DFT results

Task: estimate the DFT (r2SCAN) result for Co2N in Pnnm (+5.4% shear strain between [001] and [100]).
Answer: mean distance to the nearest neighbour 1.862 Å, shortest distance from Co to its first shell of neighbours 1.862 Å and longest distance from Co to its first shell of neighbours 1.898 Å

Q: What does MACE-MPA-0 (machine-learned potential) give for monoclinic Ga6 In1 P4 Sb3 in Cm, #8?
A: The elastic Debye temperature is 280.1 K.

Task: estimate the optPBE-vdW result for cubic B1 Hf3 In1 in Pm3̄m, #221.
Answer: Poisson's ratio (Hill average) 0.226, longitudinal speed of sound in a polycrystal 4.599 km/s, transverse speed of sound in a polycrystal 2.738 km/s and elastic Debye temperature 334.8 K

Q: What does PBEsol+DMFT give for tetragonal Al2 Au1 Nb1 in P4/mmm, #123 (+2% equibiaxial strain in (100))?
A: The largest lasting moment of a d shell in the paramagnet is 0.117 μB, the largest instantaneous moment of a d shell is 1.729 μB and the mass enhancement of the quasiparticles is 1.105.